Calculations on perovskite SrZrO3 with 1 C for Zr in 8 formula units (stress-free, space group P1, pseudocubic axes a ≤ b ≤ c, single domain at 0 K and fixed strain) with LDA (remark: not checked against measurements) yield a ΔD/(ε0 ΔE) along c between E = ±1 MV/cm of 27.4, a change in c-axis polarization on applying 1 MV/cm along c with the stiffer polarity of 2.28 μC cm⁻², an electrostatic energy density stored under a c-axis field of 1 MV/cm in the stiffer sense of 1.13 J/cm³, a ΔPc at 1 MV/cm (E ∥ c, softer sense) of 2.38 μC cm⁻² and a dielectric energy storage density at 1 MV/cm along the more polarizable of the +c and −c directions of 1.19 J/cm³.
With PBEsol, we obtain for a (111) MgO/ZnO superlattice in the rock-salt structure (3 and 1 cation planes in turn, stress-free, space group R-3m, pseudocubic axes a ≤ b ≤ c, single domain at 0 K and fixed strain) (remark: not checked against measurements; r2SCAN+rVV10 misses the rise in permittivity seen in real (Be,Mg)O films) a cross-plane relative permittivity εr between applied fields of ±1 MV/cm of 12.0, an induced polarization perpendicular to the layers at E = 1 MV/cm of 0.97 μC cm⁻² and an energy storage density at 1 MV/cm perpendicular to the layers of 0.49 J/cm³.
With PBEsol, we obtain for the 8-formula-unit perovskite SrHfO3 cell containing 1 Mg and 1 W in place of Hf atoms (lowest arrangement found, stress-free, space group P-1, pseudocubic axes a ≤ b ≤ c, single domain at 0 K and fixed strain) (remark: not checked against measurements) an effective k value along a over ±1 MV/cm of 41.4, an induced dipole moment per unit volume along a at 1 MV/cm of 3.58 μC cm⁻² and a stored energy density ∫E dP from 0 to 1 MV/cm along a of 1.76 J/cm³.
With r2SCAN+rVV10 with PBEsol's Born charges and ε∞, we obtain for perovskite KTaO3 ((111) film at 0% biaxial strain, space group Pm-3m, pseudocubic axes a ≤ b ≤ c, single domain at 0 K and fixed strain) (remark: this method missed its lab check; the soft mode is very sensitive to the pseudopotentials) an out-of-plane dielectric constant between fields of ±1 MV/cm of 160, a P_ind normal to the film (E = 1 MV/cm) of 14.11 μC cm⁻² and a dielectric energy storage density under a field of 1 MV/cm perpendicular to the film of 6.01 J/cm³.
With r2SCAN+rVV10 with PBEsol's Born charges and ε∞, we obtain for perovskite PbTiO3 with 4 Ti replaced by Zr in a supercell of 8 formula units (one quasi-random cell, stress-free, space group Cc, pseudocubic axes a ≤ b ≤ c, single domain at 0 K and fixed strain) (remark: this method missed its lab check; seems to include a switch that may be irreversible; the cell is polar, so this may be a frozen ferroelectric's response) an effective k value along a over ±1 MV/cm of 351, a dielectric polarisation induced along a by a 1 MV cm⁻¹ field in the lower-permittivity sense of 12.43 μC cm⁻², a capacitive energy density at an a-axis electric field of 1 MV/cm with the stiffer polarity of 5.57 J/cm³, a P(1 MV/cm) − P(0) along a in the softer sense of 49.61 μC cm⁻² and an ESD at 1 MV/cm along a (softer bias polarity) of 14.81 J/cm³.
Calculations on a perovskite-type SrTiO3/BaZrO3 superlattice with (111) interfaces (2 and 2 cation planes in turn, stress-free, space group P1, pseudocubic axes a ≤ b ≤ c, single domain at 0 K and fixed strain) with r2SCAN+rVV10 with PBEsol's Born charges and ε∞ (remark: this method missed its lab check; functionals disagree on how polar it is; the cell is polar, so this may be a frozen ferroelectric's response; omits the quantum motion that keeps real SrTiO3 non-polar) yield a cross-plane relative permittivity εr between applied fields of ±1 MV/cm of 109, an induced polarization at 1 MV/cm perpendicular to the layers, stiffer sense of 9.38 μC cm⁻², a stored energy density at 1 MV/cm applied perpendicular to the layers, stiffer field sense of 4.52 J/cm³, an induced polarisation at 1 MV/cm normal to the layers, in the softer sense of 9.80 μC cm⁻² and a stored energy density at 1 MV/cm applied perpendicular to the layers, softer field sense of 4.77 J/cm³.
Calculations on anatase TiO2 with 1 Nd for Ti and 1 F for O in 16 formula units (lowest arrangement found, stress-free, space group P1, the ideal anatase cell's axes a ≤ b, single domain at 0 K and fixed strain) with LDA (remark: the same calculation in r2SCAN+rVV10 missed its lab check; seems to include a switch that may be irreversible; the cell is polar, so this may be a frozen ferroelectric's response) yield a b-axis relative permittivity between −1 and +1 MV/cm of 77.1, a polarization change ΔP along b under a field of 1 MV/cm applied in the stiffer sense of 5.05 μC cm⁻², an energy storage density at 1 MV/cm along b, in the stiffer direction of 2.41 J/cm³, a ΔPb from 0 to 1 MV/cm (E ∥ b, softer sense) of 8.42 μC cm⁻² and a Wst (1 MV/cm, E ∥ b, softer sense) of 2.60 J/cm³.
With r2SCAN+rVV10 with PBEsol's Born charges and ε∞, we obtain for perovskite BaZrO3 with 4 Zr replaced by Sn in a supercell of 8 formula units (one quasi-random cell, stress-free, space group P42/mmc, pseudocubic axes a ≤ b ≤ c, single domain at 0 K and fixed strain) (remark: not checked against measurements) a ΔD/(ε0 ΔE) along c between E = ±1 MV/cm of 26.8, an induced polarization along c at 1 MV/cm of 2.28 μC cm⁻² and a stored energy density U under an electric field of 1 MV/cm along c of 1.13 J/cm³.
Calculations on anatase TiO2 co-doped with 1 Be and 2 Sb on Ti sites per 16 formula units (lowest arrangement found, stress-free, space group P1, the ideal anatase cell's axes a ≤ b, single domain at 0 K and fixed strain) with LDA (remark: the same calculation in r2SCAN+rVV10 missed its lab check; the cell is polar, so this may be a frozen ferroelectric's response) yield an effective k value along a over ±1 MV/cm of 43.3, a dielectric polarisation induced along a by a 1 MV cm⁻¹ field in the lower-permittivity sense of 3.72 μC cm⁻², a capacitive energy density at an a-axis electric field of 1 MV/cm with the stiffer polarity of 1.84 J/cm³, a P(1 MV/cm) − P(0) along a in the softer sense of 3.77 μC cm⁻² and an ESD at 1 MV/cm along a (softer bias polarity) of 1.86 J/cm³.
Calculations on perovskite-type BaZrO3 with 1 Zr atom and 2 O atoms removed from a cell of 8 formula units (lowest arrangement found, stress-free, space group Pm, pseudocubic axes a ≤ b ≤ c, single domain at 0 K and fixed strain) with r2SCAN+rVV10 with PBEsol's Born charges and ε∞ (remark: not checked against measurements; the cell is polar, so this may be a frozen ferroelectric's response) yield an effective k value along a over ±1 MV/cm of 44.6, a dielectric polarisation induced along a by a 1 MV cm⁻¹ field in the lower-permittivity sense of 3.84 μC cm⁻², a capacitive energy density at an a-axis electric field of 1 MV/cm with the stiffer polarity of 1.90 J/cm³, a P(1 MV/cm) − P(0) along a in the softer sense of 3.88 μC cm⁻² and an ESD at 1 MV/cm along a (softer bias polarity) of 1.94 J/cm³.
With LDA, we obtain for the 8-formula-unit perovskite BaZrO3 cell containing 2 Y in place of Zr and 1 vacant O site (lowest arrangement found, stress-free, space group Pmm2, pseudocubic axes a ≤ b ≤ c, single domain at 0 K and fixed strain) (remark: not checked against measurements; the cell is polar, so this may be a frozen ferroelectric's response) an effective k value along a over ±1 MV/cm of 43.3, an induced dipole moment per unit volume along a at 1 MV/cm of 3.75 μC cm⁻² and a stored energy density ∫E dP from 0 to 1 MV/cm along a of 1.87 J/cm³.
Calculations on a perovskite-type SrTiO3/CaTiO3 superlattice with (001) interfaces (3 and 1 cation planes in turn, stress-free, space group Pmc21, pseudocubic axes a ≤ b, single domain at 0 K and fixed strain) with PBEsol (remark: the same calculation in r2SCAN+rVV10 missed its lab check; the cell is polar, so this may be a frozen ferroelectric's response; omits the quantum motion that keeps real SrTiO3 non-polar) yield a cross-plane relative permittivity εr between applied fields of ±1 MV/cm of 210, an induced polarization perpendicular to the layers at E = 1 MV/cm of 18.54 μC cm⁻² and an energy storage density at 1 MV/cm perpendicular to the layers of 6.10 J/cm³.
Calculations on the 8-formula-unit perovskite SrZrO3 cell containing 1 La and 1 Na in place of Sr atoms (lowest arrangement found, stress-free, space group Pm, pseudocubic axes a ≤ b ≤ c, single domain at 0 K and fixed strain) with r2SCAN+rVV10 with PBEsol's Born charges and ε∞ (remark: not checked against measurements; the cell is polar, so this may be a frozen ferroelectric's response) yield an effective k value along a over ±1 MV/cm of 33.8, a dielectric polarisation induced along a by a 1 MV cm⁻¹ field in the lower-permittivity sense of 2.86 μC cm⁻² and a capacitive energy density at an a-axis electric field of 1 MV/cm with the stiffer polarity of 1.42 J/cm³.
Calculations on perovskite-type BaTiO3 in which lanthanum replaces 4 of the barium atoms and aluminum replaces 4 of the titanium atoms in 8 formula units (one quasi-random cell, stress-free, space group Cc, pseudocubic axes a ≤ b ≤ c, single domain at 0 K and fixed strain) with r2SCAN+rVV10 with PBEsol's Born charges and ε∞ (remark: this method missed its lab check) yield a ΔD/(ε0 ΔE) along c between E = ±1 MV/cm of 75.3, a change in c-axis polarization on applying 1 MV/cm along c with the stiffer polarity of 6.42 μC cm⁻², an electrostatic energy density stored under a c-axis field of 1 MV/cm in the stiffer sense of 3.07 J/cm³, a ΔPc at 1 MV/cm (E ∥ c, softer sense) of 6.74 μC cm⁻² and a dielectric energy storage density at 1 MV/cm along the more polarizable of the +c and −c directions of 3.27 J/cm³.
Calculations on a (100) TiO2/SnO2 SL (anatase) (2 and 1 cation planes in turn, stress-free, space group Imma, the ideal anatase cell's axes, single domain at 0 K and fixed strain) with r2SCAN+rVV10 with PBEsol's Born charges and ε∞ (remark: this method missed its lab check) yield a cross-plane relative permittivity εr between applied fields of ±1 MV/cm of 37.5, an induced polarization perpendicular to the layers at E = 1 MV/cm of 3.23 μC cm⁻² and an energy storage density at 1 MV/cm perpendicular to the layers of 1.61 J/cm³.
With r2SCAN+rVV10 with PBEsol's Born charges and ε∞, we obtain for a (100) TiO2/HfO2 SL (anatase) (2 and 2 cation planes in turn, stress-free, space group Pmna, the ideal anatase cell's axes, single domain at 0 K and fixed strain) (remark: this method missed its lab check; functionals give different space groups) a cross-plane relative permittivity εr between applied fields of ±1 MV/cm of 24.0, an induced polarization perpendicular to the layers at E = 1 MV/cm of 2.04 μC cm⁻² and an energy storage density at 1 MV/cm perpendicular to the layers of 1.02 J/cm³.
Calculations on rutile-phase TiO2 containing 4 Zn and 8 Sb in place of Ti atoms per 12 formula units (lowest arrangement found, stress-free, space group P42/mnm, the ideal rutile cell's axes a ≤ b, single domain at 0 K and fixed strain) with PBEsol (remark: the same calculation in r2SCAN+rVV10 missed its lab check; the gap is narrow, which makes responses unsure; undoped rutile TiO2 comes out much too soft) yield a b-axis relative permittivity between −1 and +1 MV/cm of 14.3, a ΔPb from 0 to 1 MV/cm (E ∥ b) of 1.18 μC cm⁻² and a b-axis energy storage density (ESD) at 1 MV/cm of 0.60 J/cm³.
With r2SCAN+rVV10 with PBEsol's Born charges and ε∞, we obtain for rutile TiO2 with 1 La for Ti and 1 V for Ti in 16 formula units (lowest arrangement found, stress-free, space group P1, the ideal rutile cell's axes a ≤ b, single domain at 0 K and fixed strain) (remark: this method missed its lab check; the rutile cell is partly reconstructed; the rutile cell can't hold a distortion that may lower it; the cell is polar, so this may be a frozen ferroelectric's response; undoped rutile TiO2 comes out much too soft) a ΔD/(ε0 ΔE) along c between E = ±1 MV/cm of 202, a change in c-axis polarization on applying 1 MV/cm along c with the stiffer polarity of 16.22 μC cm⁻², an electrostatic energy density stored under a c-axis field of 1 MV/cm in the stiffer sense of 7.95 J/cm³, a ΔPc at 1 MV/cm (E ∥ c, softer sense) of 19.36 μC cm⁻² and a dielectric energy storage density at 1 MV/cm along the more polarizable of the +c and −c directions of 10.09 J/cm³.
With PBEsol, we obtain for rutile-phase TiO2 containing 2 Mg and 4 Sb in place of Ti atoms per 12 formula units (lowest arrangement found, stress-free, space group Pmmn, the ideal rutile cell's axes a ≤ b, single domain at 0 K and fixed strain) (remark: the same calculation in r2SCAN+rVV10 missed its lab check; undoped rutile TiO2 comes out much too soft) a b-axis relative permittivity between −1 and +1 MV/cm of 41.6, a ΔPb from 0 to 1 MV/cm (E ∥ b) of 3.60 μC cm⁻² and a b-axis energy storage density (ESD) at 1 MV/cm of 1.75 J/cm³.
Calculations on TiO2 (anatase, 32 f.u.) with 2 of the Ti sites occupied by Al and 1 of the O sites vacant (lowest arrangement found, stress-free, space group C2/m, the ideal anatase cell's axes a ≤ b, single domain at 0 K and fixed strain) with LDA (remark: the same calculation in r2SCAN+rVV10 missed its lab check) yield a b-axis relative permittivity between −1 and +1 MV/cm of 47.9, a ΔPb from 0 to 1 MV/cm (E ∥ b) of 4.15 μC cm⁻² and a b-axis energy storage density (ESD) at 1 MV/cm of 2.07 J/cm³.
With r2SCAN+rVV10 with PBEsol's Born charges and ε∞, we obtain for the 8-formula-unit perovskite BaTiO3 cell containing 1 Bi and 1 Na in place of Ba atoms (lowest arrangement found, stress-free, space group Cm, pseudocubic axes a ≤ b ≤ c, single domain at 0 K and fixed strain) (remark: this method missed its lab check; functionals give different space groups; seems to include a switch that may be irreversible; the cell is polar, so this may be a frozen ferroelectric's response) a b-axis relative permittivity between −1 and +1 MV/cm of 133, a polarization change ΔP along b under a field of 1 MV/cm applied in the stiffer sense of 9.76 μC cm⁻² and an energy storage density at 1 MV/cm along b, in the stiffer direction of 3.62 J/cm³.